Computed values

When Bi3Sb2Se (space group Immm) is calculated with HSE06, the E_form is -0.01 eV atom⁻¹. We ran PET-OMat-S (machine-learned potential) on CuCo5 (space group Cmmm) and found that its E_form is 0.08 eV atom⁻¹. When Mg2HfAu2Ga2 (space group R-3m) is calculated with PBEsol, the E_form is -0.46 eV atom⁻¹. When Sr3Ni (space group P6322) is calculated with MACE-MPA-0 (machine-learned potential), the E_form is -0.02 eV atom⁻¹. When MgCuSTe (space group P4/mmm) is calculated with PBEsol, the E_form is -0.53 eV atom⁻¹. When MoZr5N5 (space group C2/m) is calculated with PET-OMAD-S (machine-learned potential), the E_form is -1.51 eV atom⁻¹. We ran PET-OMat-S (machine-learned potential) on TaAg2Cu (space group P4/mmm) and found that its E_form is 0.22 eV atom⁻¹. We ran PBEsol on Na2SnCl4I2 (space group I4/mmm) and found that its E_form is -1.14 eV atom⁻¹. When Mg2Co2Ga3 (space group C2/m) is calculated with r²SCAN, the E_form is -0.16 eV atom⁻¹. When Ga2Al5P4Bi3 (space group R3m) is calculated with optPBE-vdW, the E_form is -0.24 eV atom⁻¹. When ordered Ga2Sb1.5As3.5 (space group R3) is calculated with r²SCAN, the E_form is -0.09 eV atom⁻¹. When ordered Ta0.75Nb0.25N (space group Imm2) is calculated with r²SCAN, the E_form is -1.36 eV atom⁻¹. When Ni3Ag2Cu2 (space group I4mm) is calculated with SevenNet-l3i5 (machine-learned potential), the E_form is 0.13 eV atom⁻¹. When Ga4B2As5Sb (space group P3m1) is calculated with PBEsol, the E_form is 0.03 eV atom⁻¹. We ran mBEEF on TaPt2Cu (space group P4/mmm) and found that its E_form is -0.55 eV atom⁻¹. When Ta3WB3 (space group R3m) is calculated with MACE-MPA-0 (machine-learned potential), the E_form is -0.42 eV atom⁻¹. When AgAu2Sb (space group Pmmm) is calculated with SevenNet-l3i5 (machine-learned potential) (remark: doubtful: it relaxed to a cell whose proportions differ from the given one's by over 8%), the E_form is 0.07 eV atom⁻¹. We ran r2SCAN+D3(BJ) on TiMo2TaS8 (space group P-6m2) and found that its E_form is -1.18 eV atom⁻¹. When ordered Ga0.75Al0.25Sb0.25As0.75 (space group P3m1) is calculated with HSE06 (remark: doubtful: it includes the strain energy of another functional's geometry), the E_form is -0.42 eV atom⁻¹. We ran HSE06 on CoPtRu2Si5 (space group P3m1) (remark: doubtful: it includes the strain energy of another functional's geometry) and found that its E_form is -0.32 eV atom⁻¹. We ran AM05 on V6Pt7 (space group R-3m) (remark: doubtful: it includes the strain energy of another functional's geometry) and found that its E_form is -0.20 eV atom⁻¹. When CoNi5Te8 (space group F-43m) is calculated with SevenNet-l3i5 (machine-learned potential), the E_form is -0.21 eV atom⁻¹. We ran LAK on ordered Mg0.25Zn0.75S0.5Te0.25Se0.25 (space group Pm) (remark: doubtful: it includes the strain energy of another functional's geometry) and found that its E_form is -0.99 eV atom⁻¹. When ordered In0.2Al0.8P0.2Sb0.8 (space group I-4) is calculated with SCAN+rVV10, the E_form is -0.26 eV atom⁻¹. When In2AlP2Sb (space group P-3m1) is calculated with HSE06, the E_form is -0.10 eV atom⁻¹. When Hf2TaV3C4 (space group P-3m1) is calculated with mBEEF, the E_form is -0.47 eV atom⁻¹. When Ir2SnB2 (space group I4/mmm) is calculated with SCAN (remark: doubtful: it includes the strain energy of another functional's geometry), the E_form is -0.08 eV atom⁻¹. We ran MACE-MPA-0 (machine-learned potential) on In7NP6 (space group R3m) and found that its E_form is -0.12 eV atom⁻¹. We ran PET-OMat-S (machine-learned potential) on YIn2AlN4 (space group C2/m) and found that its E_form is -0.50 eV atom⁻¹. When SrPtGa (space group P213) is calculated with MACE-MPA-0 (machine-learned potential), the E_form is -0.85 eV atom⁻¹. When La2AsTe (space group Cmme) is calculated with r²SCAN, the E_form is -1.88 eV atom⁻¹. We ran RPA@r2SCAN on RhCoZnAl (space group F-43m) (remark: doubtful: it includes the strain energy of another functional's geometry) and found that its E_form is -0.51 eV atom⁻¹.